Simulation summary

amorphous InGaZnO₄ with a low mass density of 5.24 g cm⁻³, In atom (bonded to 6 O; to 5 O without the defect; 2.72 Å from the defect) at interstitial H (charge -1; as a hydroxyl; nearest metals Zn at 2.4 Å, Ga at 2.6 Å, In at 2.6 Å, In at 2.7 Å and Ga at 2.9 Å) | r2SCAN (remark: such values missed their lab check, which had only other elements; a learned potential made the glass; metals trap two of the electrons, and in HSE06 such forms are almost never as stable as charge +1) | quadrupole coupling C_Q of ¹¹⁵In: 178 MHz | field-gradient asymmetry η: 0.14